First-principles data

We ran PBEsol on the (100) surface of Ti2PdZn (I4/mmm) (5.8 Å film) and found that its electron work function is 4.07 eV.
When Sr3SSe2 (P-3m1, trigonal) is calculated with r2SCAN+D3(BJ)-ATM, the hole effective mass mh* harmonically averaged over directions is 0.528 m_0.